Relaxed structures from a DFT study of As on Al's site at the As core of the perfect 60° dislocation in AlAs (F-43m)

They can include metastable forms and reference structures, such as a clean host or a free molecule. Learned potentials proposed many of the starting structures, and made any amorphous part.

The defect in the dipole's cell (Al287As289, charge -2), relaxed in r2SCAN:
576
Lattice="18.933 -19.7561 -0.9002 22.6942 19.7561 0.4501 0 0 16.0645" pbc="T T T"
As 24.798 -0.429 -0.255
As 23.024 -3.705 -0.005
Al 18.326 -2.864 -0.004
Al 25.336 -2.853 -0.006
Al 23.192 -6.165 0.125
As 16.074 -3.713 0.114
As 30.376 -3.406 0.136
As 11.115 -0.777 0.127
As 20.662 -16.871 0.204
Al 23.034 -16.033 0.199
As 23.203 -13.564 0.227
Al 25.562 -12.762 0.235
As 25.622 -10.27 0.214
Al 20.937 -9.454 0.215
Al 27.964 -9.42 0.247
As 20.883 -6.993 0.155
As 27.978 -6.904 0.179
Al 16.258 -6.172 0.239
Al 30.319 -5.964 0.232
Al 16.125 -16.063 0.264
As 16.285 -13.606 0.329
Al 18.585 -12.753 0.263
As 18.632 -10.294 0.268
Al 11.628 -3.125 0.349
Al 14.067 -9.499 0.394
As 14.01 -7.069 0.401
Al 32.944 -2.758 0.408
As 11.78 -10.306 0.52
Al 9.454 -6.401 0.624
As 33.722 -0.405 0.606
As 40.486 -0.435 0.586
Al 36.049 0.406 0.595
As 7.134 -7.075 0.736
As 9.432 -4.016 0.741
As 36.523 2.842 0.784
Al 5.172 -2.838 0.887
Al 34.477 7.034 0.909
Al 1.224 0.448 1.039
Al 32.148 3.95 0.989
As 32.161 6.356 1.024
As 5.754 -0.42 1.071
Al 8.19 0.349 1.089
As 8.864 2.774 1.125
Al 29.838 10.266 1.124
As 29.864 3.248 1.227
Al 11.354 3.575 1.246
As 11.319 6.089 1.208
As 13.677 9.472 1.24
As 27.531 9.508 1.241
Al 30.326 0.864 1.251
As 25.324 6.177 1.331
Al 13.671 6.957 1.3
Al 27.577 7.081 1.251
As 20.682 9.445 1.338
Al 16.027 10.286 1.307
Al 22.991 10.287 1.315
As 23.05 12.749 1.334
As 16.093 12.769 1.296
Al 18.453 13.573 1.343
Al 25.353 13.619 1.296
As 16.237 2.854 1.45
Al 25.483 3.724 1.397
As 18.408 6.15 1.38
Al 20.722 6.979 1.376
As 18.662 16.037 1.391
As 25.542 16.073 1.37
Al 21.036 16.887 1.405
As 14.359 -0.522 1.487
As 23.225 2.858 1.492
Al 18.561 3.682 1.479
As 21.354 -0.438 1.736
As 28.272 -0.34 1.73
Al 16.63 0.411 1.686
Al 23.628 0.417 1.726
As 19.518 -3.715 2.017
As 26.626 -3.642 2.04
Al 21.8 -2.876 1.975
As 24.405 -6.971 2.147
Al 14.911 -2.912 2.139
Al 28.967 -2.712 2.065
Al 19.544 -16.036 2.222
Al 22.049 -12.738 2.237
As 22.107 -10.271 2.225
Al 24.436 -9.446 2.214
As 17.421 -7.016 2.235
Al 19.702 -6.17 2.156
Al 26.732 -6.115 2.165
As 17.218 -16.905 2.261
As 19.722 -13.575 2.263
As 29.123 -10.305 2.275
Al 17.484 -9.468 2.28
As 31.484 -6.88 2.267
Al 15.175 -12.761 2.35
As 15.202 -10.319 2.385
Al 12.864 -6.277 2.427
Al 33.87 -6.134 2.401
As 12.731 -3.852 2.387
As 34.043 -3.663 2.439
As 12.316 0.578 2.38
Al 36.475 -2.866 2.505
Al 32.548 0.664 2.521
Al 10.626 -9.544 2.553
As 10.604 -7.136 2.611
As 37.066 -0.45 2.62
Al 39.422 0.415 2.615
Al 6.062 -6.207 2.766
Al 8.478 -3.084 2.794
Al 35.471 3.753 2.807
As 6.162 -3.768 2.868
As 33.189 3.018 2.943
As 35.578 6.189 2.893
As 2.308 -0.404 3.041
As 9.061 -0.71 3.104
Al 4.681 0.45 3.072
As 5.243 2.881 3.106
Al 7.675 3.644 3.127
Al 31.016 7.091 3.066
As 30.993 9.508 3.114
As 7.785 6.135 3.151
Al 10.155 6.93 3.223
Al 12.511 10.35 3.231
As 12.645 2.919 3.313
Al 28.792 3.885 3.302
As 14.886 6.14 3.334
As 28.724 6.312 3.251
Al 24.177 7.002 3.341
As 17.198 9.449 3.325
As 24.128 9.46 3.317
Al 19.529 10.271 3.345
Al 26.407 10.337 3.252
As 19.598 12.738 3.349
As 26.446 12.776 3.29
Al 21.927 13.581 3.348
As 26.605 2.907 3.428
Al 15.033 3.652 3.447
As 21.888 6.158 3.389
Al 17.22 6.973 3.376
As 22.139 16.041 3.404
Al 24.473 16.922 3.39
As 19.768 2.855 3.506
Al 22.055 3.698 3.484
As 17.867 -0.444 3.711
Al 20.14 0.404 3.702
Al 27.107 0.499 3.704
As 24.852 -0.416 3.766
As 23.029 -3.698 4.009
Al 18.32 -2.88 4
Al 25.343 -2.849 4.009
Al 23.193 -6.161 4.14
As 16.088 -3.764 4.143
As 30.357 -3.418 4.144
As 20.667 -16.869 4.221
Al 23.036 -16.032 4.217
As 23.203 -13.563 4.244
As 25.621 -10.272 4.231
Al 20.937 -9.453 4.231
As 20.884 -6.99 4.17
As 27.973 -6.908 4.195
Al 16.268 -6.201 4.248
Al 30.312 -5.968 4.245
Al 16.111 -16.067 4.278
As 16.281 -13.608 4.343
Al 18.582 -12.754 4.278
Al 25.562 -12.763 4.256
As 18.632 -10.295 4.281
Al 27.962 -9.421 4.266
As 11.285 -0.489 4.306
Al 14.061 -9.505 4.406
As 14.01 -7.076 4.414
Al 11.712 -2.954 4.42
Al 32.896 -2.744 4.426
As 11.775 -10.323 4.536
Al 9.488 -6.336 4.643
As 40.515 -0.444 4.605
As 33.514 -0.337 4.565
Al 35.927 0.42 4.601
As 7.165 -7.031 4.752
As 9.519 -3.935 4.761
As 36.499 2.843 4.795
Al 5.176 -2.842 4.896
Al 34.468 7.015 4.925
Al 32.154 3.892 5
As 32.157 6.309 5.043
As 5.75 -0.422 5.084
Al 1.24 0.449 5.057
Al 8.168 0.36 5.073
As 8.839 2.775 5.149
Al 29.852 10.303 5.138
Al 27.568 7.124 5.242
As 27.54 9.547 5.245
As 29.915 3.071 5.283
Al 11.335 3.483 5.326
As 11.323 6.03 5.253
As 25.327 6.188 5.347
Al 13.663 6.942 5.322
As 13.673 9.462 5.258
Al 16.024 10.277 5.324
Al 22.992 10.288 5.33
As 23.051 12.75 5.349
As 16.096 12.758 5.313
Al 25.356 13.617 5.314
Al 25.475 3.731 5.436
As 18.409 6.141 5.395
Al 20.721 6.977 5.393
As 20.683 9.444 5.354
Al 18.454 13.567 5.359
As 18.668 16.028 5.407
As 25.545 16.072 5.383
Al 21.04 16.882 5.421
As 14.404 -0.631 5.484
As 16.253 2.804 5.474
As 23.219 2.862 5.507
Al 18.557 3.667 5.495
As 21.356 -0.438 5.741
Al 16.593 0.319 5.681
Al 23.626 0.42 5.726
As 28.28 -0.375 5.753
As 19.518 -3.714 6.032
Al 21.8 -2.875 5.989
As 26.624 -3.649 6.059
Al 28.972 -2.743 6.091
Al 19.542 -16.037 6.234
As 22.105 -10.272 6.24
Al 24.434 -9.448 6.23
As 24.402 -6.973 6.163
Al 19.704 -6.168 6.172
Al 26.729 -6.121 6.183
Al 14.965 -2.889 6.168
As 17.214 -16.906 6.27
As 19.721 -13.576 6.278
Al 22.047 -12.739 6.253
As 29.122 -10.307 6.291
Al 17.487 -9.473 6.297
As 17.426 -7.025 6.254
As 31.483 -6.877 6.282
Al 15.177 -12.759 6.366
As 15.202 -10.317 6.399
Al 12.866 -6.266 6.435
Al 33.87 -6.131 6.409
As 12.772 -3.85 6.423
As 34.047 -3.657 6.431
Al 30.187 0.918 6.443
Al 36.477 -2.864 6.513
Al 10.627 -9.537 6.562
As 10.608 -7.131 6.623
As 37.056 -0.445 6.582
Al 39.416 0.416 6.604
Al 32.701 0.64 6.702
Al 6.061 -6.21 6.783
Al 8.467 -3.094 6.802
Al 35.49 3.757 6.835
As 6.153 -3.774 6.879
As 35.581 6.192 6.913
As 33.205 3.033 6.986
As 9.069 -0.727 7.065
As 2.314 -0.403 7.063
Al 4.691 0.447 7.098
As 5.239 2.881 7.126
Al 31.016 7.103 7.067
As 30.996 9.518 7.122
Al 7.668 3.643 7.156
Al 28.782 3.974 7.243
As 7.784 6.134 7.171
As 28.707 6.38 7.237
Al 10.158 6.925 7.241
Al 12.51 10.35 7.247
As 12.674 2.694 7.311
As 14.884 6.127 7.347
As 17.196 9.442 7.34
As 24.129 9.462 7.333
Al 26.413 10.326 7.275
As 26.447 12.767 7.307
Al 13.217 0.202 7.402
As 26.63 2.89 7.432
Al 14.987 3.637 7.422
As 21.893 6.158 7.406
Al 17.217 6.963 7.388
Al 24.181 7.007 7.357
Al 19.526 10.269 7.36
As 19.597 12.736 7.367
Al 21.927 13.58 7.365
As 22.14 16.04 7.422
Al 24.476 16.924 7.404
As 19.774 2.856 7.525
Al 22.058 3.698 7.504
As 17.899 -0.447 7.72
Al 20.165 0.407 7.722
Al 27.056 0.444 7.716
As 24.801 -0.426 7.775
As 23.026 -3.704 8.025
Al 18.345 -2.875 8.031
Al 25.336 -2.85 8.025
As 20.659 -16.869 8.237
Al 23.031 -16.033 8.235
As 25.62 -10.27 8.248
Al 20.936 -9.454 8.247
As 20.884 -6.993 8.186
As 27.976 -6.904 8.212
Al 23.192 -6.164 8.157
As 16.122 -3.781 8.159
As 30.374 -3.406 8.168
Al 16.125 -16.065 8.296
As 23.2 -13.563 8.261
Al 18.585 -12.756 8.295
Al 25.56 -12.763 8.273
As 18.634 -10.298 8.3
Al 27.963 -9.421 8.281
Al 16.278 -6.213 8.272
Al 30.318 -5.964 8.264
As 16.286 -13.609 8.358
Al 14.065 -9.498 8.421
As 14.013 -7.07 8.426
Al 11.642 -3.022 8.44
Al 32.942 -2.759 8.44
As 11.171 -0.63 8.361
As 11.779 -10.307 8.549
As 33.72 -0.406 8.639
As 40.485 -0.435 8.618
Al 36.048 0.406 8.628
Al 9.464 -6.377 8.656
As 7.144 -7.062 8.769
As 9.46 -3.99 8.776
As 36.523 2.841 8.816
Al 5.179 -2.837 8.909
Al 34.476 7.033 8.939
Al 32.148 3.95 9.02
As 5.78 -0.426 9.095
Al 8.227 0.341 9.064
Al 1.222 0.449 9.07
As 32.161 6.356 9.055
As 8.863 2.764 9.154
Al 29.843 10.278 9.156
Al 30.325 0.864 9.282
As 29.864 3.248 9.258
Al 11.373 3.458 9.274
As 11.333 6.011 9.257
Al 13.664 6.939 9.331
Al 27.58 7.086 9.283
As 13.674 9.459 9.271
As 27.537 9.515 9.273
Al 16.023 10.279 9.338
Al 22.992 10.289 9.346
As 16.091 12.764 9.327
Al 25.355 13.621 9.325
Al 25.486 3.728 9.429
As 18.411 6.148 9.409
As 25.327 6.181 9.363
Al 20.723 6.98 9.407
As 20.683 9.445 9.369
As 23.052 12.75 9.364
Al 18.451 13.571 9.374
As 18.66 16.036 9.422
As 25.547 16.074 9.396
Al 21.035 16.886 9.435
As 16.249 2.837 9.471
As 23.229 2.861 9.525
Al 18.561 3.68 9.505
As 14.424 -0.54 9.568
Al 16.666 0.38 9.676
As 21.37 -0.437 9.77
As 28.271 -0.339 9.763
Al 23.638 0.42 9.761
Al 21.812 -2.874 10.01
As 19.535 -3.718 10.056
As 26.625 -3.639 10.072
Al 14.929 -2.923 10.116
Al 28.966 -2.711 10.097
Al 24.434 -9.444 10.247
As 24.403 -6.969 10.18
Al 19.71 -6.172 10.191
Al 26.73 -6.112 10.196
As 17.217 -16.906 10.294
Al 19.543 -16.036 10.256
As 19.72 -13.575 10.298
Al 22.046 -12.737 10.27
As 22.104 -10.269 10.259
As 29.123 -10.316 10.302
Al 17.49 -9.479 10.317
As 17.434 -7.032 10.276
As 31.484 -6.883 10.298
Al 15.175 -12.767 10.379
As 15.205 -10.327 10.408
Al 12.865 -6.279 10.45
Al 33.869 -6.136 10.432
As 12.745 -3.859 10.438
As 34.043 -3.664 10.471
Al 36.475 -2.868 10.537
Al 10.625 -9.546 10.581
As 10.604 -7.14 10.64
Al 39.422 0.415 10.648
Al 32.547 0.664 10.553
As 37.066 -0.451 10.652
Al 6.053 -6.215 10.798
Al 8.452 -3.107 10.819
Al 35.471 3.752 10.839
As 6.138 -3.779 10.898
As 35.577 6.187 10.924
As 33.189 3.017 10.974
As 9.032 -0.734 11.098
As 2.314 -0.406 11.067
Al 4.692 0.442 11.095
As 5.244 2.876 11.136
Al 31.015 7.089 11.097
As 30.992 9.505 11.145
Al 7.678 3.63 11.16
As 7.787 6.124 11.182
Al 10.161 6.912 11.243
As 12.664 2.733 11.326
Al 28.792 3.884 11.334
As 28.723 6.311 11.283
As 24.125 9.458 11.348
Al 12.509 10.345 11.259
Al 26.404 10.334 11.283
As 26.438 12.771 11.321
Al 13.13 0.264 11.45
Al 14.994 3.642 11.438
As 14.883 6.13 11.363
As 21.888 6.159 11.421
Al 17.218 6.966 11.403
Al 24.177 7.001 11.372
As 17.195 9.444 11.355
Al 19.527 10.269 11.375
As 19.596 12.736 11.379
Al 21.926 13.58 11.378
As 22.138 16.04 11.432
Al 24.474 16.921 11.415
As 19.77 2.858 11.537
As 26.605 2.906 11.46
Al 22.057 3.7 11.515
As 17.89 -0.445 11.731
Al 20.159 0.409 11.734
Al 27.108 0.499 11.739
As 24.853 -0.415 11.804
As 23.033 -3.697 12.048
Al 18.34 -2.877 12.035
Al 25.346 -2.848 12.045
As 16.102 -3.76 12.139
Al 23.038 -16.035 12.247
As 20.885 -6.989 12.209
As 27.973 -6.905 12.223
Al 23.195 -6.16 12.176
As 30.357 -3.418 12.176
As 20.669 -16.871 12.252
Al 16.111 -16.067 12.311
As 23.202 -13.565 12.274
Al 18.581 -12.754 12.315
Al 25.561 -12.765 12.282
As 18.632 -10.294 12.324
As 25.62 -10.273 12.26
Al 20.936 -9.452 12.267
Al 27.961 -9.418 12.287
Al 16.271 -6.204 12.277
Al 30.313 -5.968 12.275
As 16.28 -13.608 12.377
Al 14.066 -9.523 12.43
As 14.02 -7.099 12.427
As 11.119 -0.638 12.394
Al 11.629 -3.023 12.46
Al 32.897 -2.744 12.457
As 11.775 -10.326 12.565
As 40.518 -0.445 12.636
As 33.514 -0.337 12.596
Al 35.928 0.42 12.633
Al 9.461 -6.382 12.672
As 7.14 -7.06 12.784
As 9.452 -3.995 12.794
As 36.498 2.843 12.828
Al 5.162 -2.844 12.927
Al 32.153 3.89 13.031
Al 34.468 7.012 12.956
As 5.744 -0.427 13.113
Al 8.179 0.334 13.086
Al 1.244 0.447 13.085
As 32.156 6.307 13.074
As 8.853 2.754 13.174
Al 29.839 10.281 13.17
As 29.915 3.069 13.315
Al 11.354 3.474 13.295
As 11.327 6.022 13.274
Al 13.662 6.941 13.347
Al 27.563 7.113 13.274
As 13.673 9.461 13.288
As 27.527 9.534 13.277
As 16.096 12.757 13.345
Al 25.349 13.614 13.345
As 18.41 6.151 13.426
As 25.321 6.181 13.379
Al 20.724 6.98 13.425
As 20.681 9.445 13.385
Al 16.025 10.275 13.355
Al 22.99 10.287 13.361
As 23.046 12.749 13.38
Al 18.455 13.566 13.391
As 18.669 16.028 13.438
As 25.533 16.069 13.414
As 14.43 -0.539 13.529
As 16.247 2.843 13.491
As 23.215 2.86 13.54
Al 18.563 3.683 13.522
Al 25.472 3.726 13.468
Al 21.043 16.881 13.452
Al 16.665 0.391 13.688
As 21.347 -0.436 13.784
As 28.281 -0.376 13.788
Al 23.621 0.418 13.764
Al 21.8 -2.873 14.026
As 19.515 -3.708 14.074
As 26.626 -3.65 14.094
Al 14.928 -2.921 14.117
Al 28.974 -2.743 14.125
As 24.403 -6.974 14.196
Al 19.701 -6.164 14.209
Al 26.73 -6.122 14.214
As 17.215 -16.906 14.303
Al 19.543 -16.039 14.267
As 19.722 -13.578 14.312
Al 22.048 -12.74 14.284
As 22.106 -10.273 14.274
As 29.12 -10.293 14.312
Al 17.482 -9.461 14.335
Al 24.436 -9.449 14.261
As 17.418 -7.006 14.296
As 31.485 -6.875 14.312
Al 15.177 -12.758 14.4
As 15.201 -10.316 14.434
Al 12.879 -6.32 14.449
Al 33.872 -6.129 14.44
As 12.771 -3.912 14.411
As 34.049 -3.656 14.463
Al 36.48 -2.863 14.545
Al 30.187 0.917 14.478
Al 10.626 -9.549 14.594
As 37.058 -0.444 14.614
Al 39.419 0.415 14.635
As 10.605 -7.144 14.653
Al 32.702 0.64 14.734
Al 6.042 -6.231 14.815
Al 8.417 -3.139 14.833
As 6.108 -3.798 14.915
Al 35.49 3.758 14.867
As 35.58 6.193 14.946
As 33.205 3.034 15.018
As 8.93 -0.76 15.129
As 2.312 -0.405 15.095
Al 4.686 0.448 15.122
Al 31.014 7.096 15.1
As 5.245 2.88 15.154
Al 7.677 3.637 15.177
As 7.785 6.132 15.196
Al 10.149 6.947 15.246
As 30.993 9.51 15.154
As 12.646 2.743 15.348
Al 28.781 3.97 15.275
As 28.705 6.375 15.27
Al 26.405 10.315 15.308
Al 12.512 10.354 15.275
As 26.43 12.754 15.34
Al 13.13 0.271 15.394
As 14.881 6.132 15.379
As 21.888 6.155 15.439
Al 17.217 6.965 15.421
Al 24.177 7.001 15.39
As 17.195 9.443 15.373
As 24.121 9.455 15.366
Al 19.527 10.269 15.393
As 19.597 12.736 15.4
Al 21.926 13.579 15.398
Al 24.475 16.922 15.438
As 26.628 2.887 15.465
Al 14.983 3.644 15.456
Al 22.053 3.695 15.536
As 22.139 16.039 15.456
As 19.764 2.858 15.557
Al 27.054 0.442 15.75
As 17.849 -0.431 15.769
Al 20.14 0.409 15.76
